Simulation summary

With r2SCAN, we obtain for the C–O complex (CSi–ON) in beta-silicon nitride [P63/m, hexagonal] (charge -1, C1 symmetry, atom: the defect's O, with 2 Si as neighbours) a Si-O-Si angle of 136 deg.
Calculations on gaseous AlH2(NEt2) (name: (diethylamido)dihydridoaluminium) with ωB97M-V//ωB97X-D3(BJ) (remark: not checked against measurements; the ion is at best metastable) yield an adiabatic electron affinity of -0.13 eV and a negative-ion vertical detachment energy of 0.51 eV.
With CCSD(T)//ωB97X-D3(BJ), we obtain for gaseous NH2Cl (name: chloroamine) a first vertical ionization energy of 10.38 eV.
With r2SCAN, we obtain for Al-for-Rh substitution at the Σ5 (310)[001] symmetric tilt grain boundary in RhAl of CsCl type (energetically preferred site, antisite coverage of one per 0.84 nm²) a shortest Al-Rh interatomic distance around the antisite of 2.38 Å, a nearest-neighbour Al-Al distance of the antisite atom of 2.67 Å, an Al-antisite Bader charge of 1.37 e and a Voronoi volume of the Al antisite of 15.1 Å3.
Calculations on the reaction Si-O + HF → Si-F + H-O of one molecule with one Si-O bond in amorphous Si2N2O (at one 1.63 Å bond picked for a low transition state, with the attacked Si bonded to 3 O and 1 N, and the leaving O to 2 Si at an angle of 122° to the bond, at the transition state) with r²SCAN+rVV10 (remark: a learned potential made the glass; the attacked bond doesn't fully break) yield an imaginary wavenumber ν̃‡ with the spectator glass atoms fixed of 538 cm⁻¹, an internuclear distance r between the attacked silicon and the leaving oxygen of 1.75 Å, a separation between the Si under attack and the incoming molecule's F of 1.96 Å, a r(F_mol···H_transferred) of 1.08 Å and a distance of the transferred hydrogen atom from the leaving oxygen atom of 1.34 Å.
Calculations on the reaction SiCl2I2* → SiCl2I* + I* on Mo/Si-terminated tetragonal MoSi2(110) with optB88-vdW//rev-vdW-DF2 (remark: the same calculation in rev-vdW-DF2 missed its lab check; the barrier may be too low, as DFT didn't follow the whole path) yield an Ea from the adsorbed reactant of 0.27 eV and an apparent activation energy relative to the gas-phase reactant of -2.52 eV.
With r2SCAN, we obtain for a Ga atom (neighbours O at 1.80, 1.83, 1.88 and 1.89 Å; nearest metal Ga at 3.05 Å; 4.66 Å from the defect) at an O vacancy (charge +1; the missing O was bonded to 3 Ga; nearest metals Ga at 1.8 Å, Ga at 1.8 Å, Ga at 2.1 Å, Ga at 3.6 Å and Ga at 3.7 Å) in indium gallium oxide (amorphous, 1 In per 5 Ga) (remark: not checked against measurements; a learned potential made the glass; this method's Ga and In couplings were 30 to 70% too small in two measured radicals; the isotropic part lacks core polarization; this form is never the stable one in HSE06) a ⁶⁹Ga isotropic HFC constant of 91.7 MHz, a principal ⁶⁹Ga hyperfine coupling constant of smallest magnitude of 89.3 MHz, an intermediate-magnitude principal value of the ⁶⁹Ga hyperfine tensor of 89.8 MHz and a ⁶⁹Ga hyperfine principal value (largest in magnitude) of 96.0 MHz.
With r2SCAN, we obtain for an O atom (bonded to 1 In and 2 Zn; 3.74 Å from the defect) at an O vacancy holding two H (charge +2; as one H on metal and a hydroxyl; the missing O was bonded to 1 In and 3 Zn; nearest metals Zn at 1.9 Å, Zn at 2.0 Å, Zn at 2.4 Å, In at 2.6 Å and Ga at 3.1 Å) in amorphous In-Ga-Zn oxide (In:Ga:Zn = 1:1:4) (remark: not checked against measurements; a learned potential made the glass; without the cell's charged background, about 0.2 eV higher per unit of positive charge; with the core hole its sign may differ) an initial-state O 1s binding energy relative to the average for oxygen in the defect-free film of -0.32 eV and an O 1s BE shift (initial state only, same atom, defective minus pristine) of 0.29 eV.
Calculations on an isolated pair of neutral C and Na atoms (lowest electronic state found, classical scattering by the repulsive part of the potential, by centre-of-mass energy) with scalar-relativistic r²SCAN (remark: not checked against measurements) yield a diffusion cross-section Q⁽¹⁾ at E = 100 eV of 1.52 Å², a diffusion cross-section Q⁽¹⁾ at E = 300 eV of 0.773 Å², a diffusion cross-section Q⁽¹⁾ at E = 1000 eV of 0.314 Å² and a diffusion cross-section Q⁽¹⁾ at E = 3000 eV of 0.106 Å².
With RPBE + dilute-defect thermodynamics, we obtain for titanium trialuminide [I4/mmm, tetragonal] (Ti-rich by 0.2 at.%, D0_22 phase) (remark: the same calculation in r2SCAN missed its lab check on diffusion in compounds) a Q_eff for basal-plane diffusion via Al vacancies at 300 °C, E_f + Em of 2.59 eV, a Q_eff for basal-plane diffusion via Ti vacancies at 300 °C, E_f + Em of 4.82 eV, an effective activation energy for diffusion in the basal plane via the Al antisite-vacancy pair at 300 °C (formation + migration) of 7.59 eV, an effective activation energy for diffusion in the basal plane via the Ti antisite-vacancy pair at 300 °C (formation + migration) of 2.80 eV, an effective activation energy for divacancy-mediated diffusion in the basal plane at 300 °C (formation + migration) of 4.98 eV and an Ea,eff(Al_i, basal, 300 °C), formation + migration of 3.43 eV.
Calculations on an O atom (bonded to 2 In and 2 Zn; 3.91 Å from the defect) at interstitial H (charge -1; as H on metal; nearest metals In at 1.9 Å, In at 1.9 Å, Ga at 2.8 Å, Ga at 2.9 Å and In at 3.2 Å) in a-In–Ga–Zn–O with cation ratio In:Ga:Zn = 4:2:3 with r2SCAN (remark: not checked against measurements; a learned potential made the glass; usually not the lowest form at this charge; without the cell's charged background, about 0.2 eV higher per unit of positive charge; with the core hole its sign may differ) yield an initial-state O 1s binding energy relative to the average for oxygen in the defect-free film of -0.21 eV and an O 1s BE shift (initial state only, same atom, defective minus pristine) of -0.37 eV.
Calculations on H⁻ production by DEA to gas-phase InHCl2 with InCl2 as the neutral fragment with PBE0-D3(BJ)//ωB97X-D3(BJ) (remark: not checked against measurements) yield a thermochemical threshold at 0 K of 2.13 eV.